DFT results

r2SCAN meta-GGA gives Br_{Se} (next to 2 Ta and 1 Zr) in Zr2TaSe6 [P-1] (1 in 24) a D(E) averaged from about 0.4 eV below to about 0.4 eV above EF of 0.303 states/eV per atom. r2SCAN meta-GGA predicts that Ca_{Ba} in Ba3Pt4Sn4 [I-42m] (1 in 9) has a substitution energy of 0.2 eV. SOGGA predicts that Au2Cu2Sn [I4mm] has a D(E) averaged from about 0.4 eV below to about 0.4 eV above EF of 0.297 states/eV per atom. r²SCAN+SOC predicts that the IrGaGe2 (110) surface [Cmcm] (7.1 Å film) has a D(E) averaged from about 0.2 eV below to about 0.2 eV above EF of 0.352 states/eV per atom. DFT (PBEsol) gives Cd_{Zn} in Ag2ZnI4 [Pmn2_1] (1 in 4) a substitution energy of 0.0 eV. PBEsol+D3 predicts that the (110) surface of Be2SeTe [I-42d] (11.4 Å film) has a computed minimum direct band gap of 2.421 eV. r2SCAN meta-GGA gives the (10-10) surface of SrPd2Al [P63/mmc] (7.5 Å film) an E_vac − EF of 3.2 eV. HSE06 hybrid DFT predicts that Cs2LiAlCl6 [P-3m1] has a computed maximum bandgap in the neighbourhood of the Fermi energy of 6.121 eV and a computed occupied-unoccupied gap of 6.121 eV. r2SCAN meta-GGA gives the Ti6In2N (111) surface [Fm-3m] (9.5 Å film) an E_vac − EF of 4.6 eV. PET-OMAD-S (machine-learned potential) predicts that CuGa2PSeS [C222_1] has an isotropic shear modulus μ (Hill approximation) of 34.81 GPa, a modulus of elasticity (Hill average) of 90.69 GPa, a Γ-point frequency of the computational cell's topmost phonon branch of 361.8 1/cm, a mixing enthalpy with respect to I-4m2 CuGa2PSe2 and I-4m2 CuGa2PS2 of -0.463 meV atom⁻¹, a Poisson's ratio νH in the Hill approximation of 0.303 and a longitudinal sound speed in the polycrystalline material of 5.062 km/s. DFT (PBEsol) predicts that the CuZn2P2O8 (001) surface [P-1] (18.4 Å film) has an ionization potential (IP) of 7.1 eV. r2SCAN meta-GGA predicts that Cr_{Mn} in MnPtNi2N [P4/mmm] (1 in 8) (remark: doubtful) has a M_tot per cell of 5.553 μ_B. PET-MAD-S 1.6 (machine-learned potential) gives v_{Ga}[0] in Zr10Ga3Bi3 [P-62m] (32-atom cell, from the pure elements) an E_f of 3.5 eV. r2SCAN meta-GGA predicts that NaRaIrH6 [F-43m] (remark: doubtful) has a harmonic mean of the directional hole effective masses of 5.534 m₀. r2SCAN meta-GGA predicts that Sc5Sb2P2Se [C2/m] has a formation energy of -1.5 eV per atom. DFT (PBEsol) predicts that the zircon-type LuCrO4 (110) surface (4.9 Å film) has a computed energy band gap of 0.0 eV. DFT-LDA gives a (100)-oriented film of ScAlGe (about 8 Å thick (on the ordered crystal's own axes)) an E_vac − EF of 3.5 eV. r2SCAN meta-GGA predicts that SrCaCdP2 [Cmc2_1] has a theoretical density of 3.999 g/cm^3, a ⟨dNN⟩ of 2.761 Å, a unit cell dimension a of 4.276 Å, a b lattice parameter of 16.78 Å, a c-axis lattice parameter of 6.990 Å and a mean Cd–neighbor distance (4 nearest neighbors) of 2.660 Å. SevenNet-0 (machine-learned potential) gives Pd3Ni3Ge2Si [P-62m] (remark: doubtful: it relaxed to a cell whose proportions differ from the given one's by over 8%) a softest optical mode frequency at q = 0 (negative if unstable) of 89.53 1/cm. DFT (PBEsol) predicts that the SrAg2InGa (010) surface [Imm2] (8.9 Å film) has a γ_surf of 0.8 J/m2. GW (G₀W₀@PBEsol) predicts that Mo4SSeTe6 [Cm] has a computed maximum bandgap in the neighbourhood of the Fermi energy of 0.767 eV and a computed occupied-unoccupied gap of 0.767 eV. DFT (PBEsol) gives Mn_{Cd} (next to 1 S and 3 Te) in MgCdSTe [R3m] (1 in 8) a M_tot per cell of 5 μ_B and a maximum site-projected spin moment of 4.044 μ_B. rigid-ion Morse (force field) predicts that ZnSnSiO5 [C2/c] has a cell volume per atom of 12 Å3/atom. r2SCAN meta-GGA gives a two-dimensional crystal of CuGeO3 [C2/m] (2 layers) (remark: not the ground state) a magnetic moment per atom of 0.2 μB per atom.